Simulation summary

orthorhombic Cu5GePt2 in Pbam, orthorhombic by DFT-r2SCAN → Fermi-level density of states g(EF) in the presence of SOC 0.36 per eV per atom
orthorhombic BiMg2O6P in Pnma, orthorhombic by DFT-r2SCAN → C11 132 GPa, C12 43.8 GPa, C13 59.1 GPa, C22 278 GPa, C23 57.3 GPa, C33 196 GPa
monoclinic C8H8CuN14O4 in P21/c, monoclinic by r2SCAN+rVV10 → Vzz(Cu) -10.4 ×10²¹ V/m², EFG asymmetry (Cu) 0.07, absolute value of the nuclear quadrupole coupling constant of copper 55.6 MHz, highest NQR transition frequency for Cu 27.8 MHz
tetragonal CoLa2SnY in P4/mmm, tetragonal by DFT-r2SCAN → 5d orbital population per La atom (occupied states) 2.4, normalized first moment of the occupied La 5d projected density of states about EF -1.99 eV, 4f orbital population per La atom (occupied states) 0.3, normalized first moment of the occupied La 4f projected density of states about EF -1.43 eV, 4d orbital population per Y atom (occupied states) 1.8, normalized first moment of the occupied Y 4d projected density of states about EF -1.74 eV
Ba2GaRuO6 in Fm-3m by DFT-r2SCAN → bulk modulus 168 GPa
orthorhombic CuSc2Sn6 in Cmmm, orthorhombic by DFT-r2SCAN → Vzz(Sc) -0.50 ×10²¹ V/m², EFG asymmetry (Sc) 0.51, absolute value of the nuclear quadrupole coupling constant of scandium 2.66 MHz, highest NQR transition frequency for Sc 0.555 MHz, Vzz(Cu) 0.53 ×10²¹ V/m², EFG asymmetry (Cu) 0.60
tetragonal CuF6HgK2 in I4/m, tetragonal by DFT-r2SCAN → effective mass of conduction electrons within the a–b plane 2.3 mₑ, electron effective mass along c 2.6 mₑ
Hf2Al6Ge in C2/m by DFT-r2SCAN → Fermi-level density of states g(EF) in the presence of SOC 0.43 per eV per atom